First-principles data

- NiAs-type nickel(II) sulfide: CHGNet 0.3.0 (machine-learned potential) lowest zone-center optical phonon frequency (negative if imaginary) -150.9 1/cm
- WNb2CN2 (P-6m2): MACE-MPA-0 (machine-learned potential) lowest zone-center optical phonon frequency (negative if imaginary) 84.78 1/cm
- RuCo2Pt3Ni2 (P4mm): MACE-MPA-0 (machine-learned potential) lowest zone-center optical phonon frequency (negative if imaginary) 57.61 1/cm
- Ti4Nb4Si5Ge3 (Pm): PET-OMat-S (machine-learned potential) lowest zone-center optical phonon frequency (negative if imaginary) 27.30 1/cm
- K3Cl2I (P-6m2): MACE-MPA-0 (machine-learned potential) lowest zone-center optical phonon frequency (negative if imaginary) 47.82 1/cm
- ZnTe (zinc telluride), (110) biaxial strain, ε = +1.5%: GGA-PBE lowest zone-center optical phonon frequency (negative if imaginary) 160.8 1/cm
- vacancy-ordered double perovskite cesium hexachloropalladate(IV) (Fm-3m), fixed Cs2PdBr6 cell: r²SCAN lowest zone-center optical phonon frequency (negative if imaginary) 39.26 1/cm
- AgAl3 (Pm-3m): optB88-vdW lowest zone-center optical phonon frequency (negative if imaginary) 60.34 1/cm
- hexagonal La2O3 (P-3m1), -3% biaxial strain in the (0001) plane: PBE+D3(BJ) lowest zone-center optical phonon frequency (negative if imaginary) 104.2 1/cm
- Y2ScAsN4 (Pmm2): PET-OMat-S (machine-learned potential) lowest zone-center optical phonon frequency (negative if imaginary) -345.0 1/cm
- In2GaAs2Sb (P-3m1), (0001) biaxial strain, ε = -1.6%: GGA-PBE lowest zone-center optical phonon frequency (negative if imaginary) 54.67 1/cm
- Zr2HfSiO8 (Cmm2): GGA-PBE lowest zone-center optical phonon frequency (negative if imaginary) -28.38 1/cm, relative permittivity εr (electronic contribution, averaged over directions) 4.808, polarization-averaged long-wavelength refractive index 2.193
- Na2Au2TeSe (P4mm): GGA-PBEsol lowest zone-center optical phonon frequency (negative if imaginary) -67.13 1/cm
- anatase TiO2 (I41/amd), -3% biaxial strain in the (110) plane: PET-OMat-S (machine-learned potential) lowest zone-center optical phonon frequency (negative if imaginary) 101.8 1/cm
- alpha-cobalt sulfate, under 3 GPa: r²SCAN lowest zone-center optical phonon frequency (negative if imaginary) 51.25 1/cm
- YbMg2SbBi (P3m1): GGA-PBE lowest zone-center optical phonon frequency (negative if imaginary) 63.30 1/cm
- Th2Sn (I4/mcm), fixed Th2Ge cell: r²SCAN lowest zone-center optical phonon frequency (negative if imaginary) 78.01 1/cm
- Zn3Mg3N4 (P2/m): PET-OMat-S (machine-learned potential) lowest zone-center optical phonon frequency (negative if imaginary) 29.66 1/cm
- NbP (P63/mmc): PET-OMAD-S (machine-learned potential) lowest zone-center optical phonon frequency (negative if imaginary) 179.5 1/cm
- SiGe (P-6m2), -0.5% biaxial strain in the (10-10) plane: PET-OMat-S (machine-learned potential) lowest zone-center optical phonon frequency (negative if imaginary) 73.97 1/cm
- TaWRu2 (Pmmm): PET-OMat-S (machine-learned potential) lowest zone-center optical phonon frequency (negative if imaginary) 62.80 1/cm
- WO3 (Pm-3m): GGA-PBE lowest zone-center optical phonon frequency (negative if imaginary) -279.4 1/cm
- sphalerite-type cadmium selenide, (001) in-plane biaxial strain of +2%, no out-of-plane cell relaxation: GGA-PBE lowest zone-center optical phonon frequency (negative if imaginary) 145.5 1/cm
- InGaPSb (P3m1): PET-OMat-S (machine-learned potential) lowest zone-center optical phonon frequency (negative if imaginary) 43.27 1/cm
- CaPd2As2 (I4/mmm): PET-OMat-S (machine-learned potential) lowest zone-center optical phonon frequency (negative if imaginary) 30.55 1/cm
- InGaO3 (R-3), +2% biaxial strain in the (0001) plane: SevenNet-l3i5+D3(BJ) (machine-learned potential) lowest zone-center optical phonon frequency (negative if imaginary) 127.2 1/cm
- AlGaNP (Pm): PET-OMat-S (machine-learned potential) lowest zone-center optical phonon frequency (negative if imaginary) 56.74 1/cm
- Na2AuP (Cmcm), +1% axial strain along [001] at fixed cross-section: PET-MAD-S 1.6 (machine-learned potential) lowest zone-center optical phonon frequency (negative if imaginary) 54.96 1/cm
- Ti3GeO8 (Cmmm): MACE-MPA-0+D3(BJ) (machine-learned potential) lowest zone-center optical phonon frequency (negative if imaginary) 83.75 1/cm
- InSb (indium antimonide), (111) biaxial strain, ε = +1%: PBE+D4 lowest zone-center optical phonon frequency (negative if imaginary) 172.7 1/cm
- CaMgAgN (F-43m): GGA-PBEsol lowest zone-center optical phonon frequency (negative if imaginary) -209.2 1/cm
- CrSe2 (P63/mmc), -1% biaxial strain in the (0001) plane: DFT-LDA lowest zone-center optical phonon frequency (negative if imaginary) 27.27 1/cm